First-principles data

optPBE-vdW gives the (010) facet of Al3Cu2Sr4 [C2/m] (film thickness 8.0 Å) (remark: doubtful: it includes the strain energy of another functional's geometry) a γ_surf of 0.77 J/m².